{"compound": "pristine monoclinic HfO2(001)", "system": "surface Hf atom (bonded to 6 O; 0.8 Å below the adsorbate-free surface's top heavy atom) beside intact adsorbed RuCp2, coverage 0.95 per nm²", "method": "PBEsol ΔSCF on r²SCAN+rVV10 geometries", "remark": "its lab check passed, but had no case like this; the surface is metastable, as it has a lower form; a bond of the surface opens; less sure for a transition metal in a compound", "ΔE_B(Hf 4f7/2) relative to the substrate line [eV]": -0.23}